First-principles data

With r²SCAN, we obtain for scandium copper antimonide (ScCuSb) (R3m) a V/N of 20.0 Å^3/atom. With r2SCAN, without spin-orbit coupling, averaged at 300 K, over all directions, we obtain for Ca7Ag16CdTe16 (P2/m) a mean hole effective mass m_h* of 0.63 mₑ. Calculations on AlCl5Cs2CuF (P-1) with derived from HSE06, and from the study of self-trapping (r2SCAN, with the carrier's self-interaction removed), with any spin-orbit correction yield a theoretical E_g (incl. any SOC shift) − STH level depth of 2.55 eV. With r²SCAN, we obtain for yttrium titanium silicide (YTiSi) (P4/nmm) a magnetization M of 0.07 Bohr magnetons per atom. Calculations on Ac3AsS2 (I4/mmm) with r²SCAN yield an E_form of -2.14 eV/atom. Calculations on ordered Mg0.25Cd0.5Zn0.25S (I-42m) with r²SCAN yield a magnetization M of 0.00 Bohr magnetons per atom. Calculations on the (21-30) facet of Mg2Cu3Si-type Co3GeMn2 with r²SCAN yield a surface energy of 1.98 J/m2. Calculations on cubic Rb3Sb with r2SCAN+rVV10 yield a shear modulus of elasticity of 7 GPa and an E-modulus of 18 GPa. With r²SCAN, we obtain for the (110) surface of MgIn2GeN4 (I-42m) a surface energy of 1.71 J/m2. With r²SCAN, we obtain for the (102) facet of barium cadmium beryllium oxide (BaCd2BeO4) (I-42m) a surface energy of 0.76 J/m2. Calculations on K2N2O5 (P1) with r²SCAN yield a hole self-trapping energy of 1.48 eV and a STH level depth of 2.99 eV. Calculations on HgScInSnS6 (P2/c) with r2SCAN+rVV10 yield a V/N of 23.3 Å^3/atom. Calculations on ordered PbW0.5Mo0.5O4 (I-4) with QSGW yield a lowest direct quasiparticle bandgap at the QSGW level of 5.18 eV. With r2SCAN+rVV10, we obtain for Sr3Po2Br2 (R-3m) a V/N of 38.2 Å^3/atom. Calculations on CaEr4Sb4Te (I4/mmm) with r²SCAN yield an E_form of -1.43 eV/atom. With r²SCAN, we obtain for the (113) facet of hafnium platinum silicide (HfPt5Si) (P4/mmm) a work function of 4.92 eV. With HSE, we obtain for Ho2O9Se3 (P6_3/m) (remark: 4f levels left out) a theoretical band gap E_g of 6.29 eV. With r2SCAN+rVV10, we obtain for the (001) facet of MgCl2·2H2O (C2/m) a surface energy of 0.45 J/m2. With GGA-PBEsol, we obtain for O7Sb2Sr2 (Fd-3m) a magnetization M of 0.00 Bohr magnetons per atom. Calculations on MgNiO2 (R-3m) with HSE yield a maximum on-site magnetic moment of 1.71 μB, a μ_0M of 0.00 T and an energy advantage of parallel spin alignment over the best alternative arrangement of -2 meV per magnetic atom. Calculations on sodium chromium titanium oxide (NaCrTiO4) (Pnma) with r²SCAN yield a B_0 of 159 GPa. With r²SCAN, we obtain for the (11-1) facet of GeNiPtSi (P2_1/m) (no spin) a work function of 4.78 eV. Calculations on LuBi3O6 (R-3) with HSE yield a magnetization M of 0.00 Bohr magnetons per atom. Calculations on Zr7MoN8 (Fm-3m) with r²SCAN yield a magnetization M of 0.00 Bohr magnetons per atom. With r²SCAN, we obtain for strontium lanthanum oxide (Sr29La2O32) (I4/mmm) a B_0 of 91 GPa. Calculations on nickel aluminum hafnium oxide (NiAl2HfO6) (R3) with r2SCAN+U yield an E_form of -3.05 eV/atom. Calculations on the (100) facet of Ge16O48OsTi7 (P2) with r²SCAN yield a surface energy of 0.66 J/m2. As measured, B3LaO6 (C2/c) has a density of 4.219 g/cm³ (single crystal, calculated from X-ray cell). Calculations on B3LaO6 (C2/c) with GGA-PBEsol yield a mass density of 4.26 g/cm^3 and a formation energy with respect to competing phases of 29 meV atom⁻¹. Calculations on Be7C2N2 (P-4m2) with r²SCAN yield a mass density of 2.56 g/cm^3 and an E_coh of 5.32 eV/atom. With HSE, we obtain for Al3Cu3P8Se4Si5 (I-4) a theoretical band gap E_g of 1.79 eV. Calculations on the (010) facet of Al2CuGe4LiN8 (P1) with r²SCAN yield a surface energy of 1.81 J/m2. With r²SCAN, we obtain for the (221) facet of B2CdO5Sr (C2/c) a surface energy of 0.76 J/m2.